[r²SCAN] Ba7Hf6TiO21 (space group R-3): volume = 14.3 Å³ per atom
[HSE06+D3] PbHg2SeS2 (space group C2): volume = 24.7 Å³ per atom
[r2SCAN+rVV10] tetragonal Al1 Ca1 Si1 (space group I41md): volume = 21.8 Å³ per atom
[r2SCAN+rVV10] trigonal Br2 Hf1 Si1 Zr1 (space group P3m1): volume = 23.7 Å³ per atom